Crystal & System & Functional & Remark & Segregation energy at the most stable site, relative to the most stable site in bulk Mo (negative = bound) [eV] \\
\hline
Mn at the Σ3 (111)[1-10] symmetric tilt grain boundary in bcc Mo & 1.45 solute atoms per nm² & DFT (PBEsol) & the same calculation in r2SCAN missed its lab check & -1.13 \\